At the r2SCAN level, Sc<sub>6</sub>TeSe<sub>3</sub>S<sub>2</sub> in C2/m, #12 shows a d<sub>NN</sub>(Sc–S) of 2.56 Å, a d<sub>NN</sub>(Sc–Se) of 2.62 Å and a d<sub>NN</sub>(Sc–Te) of 2.87 Å.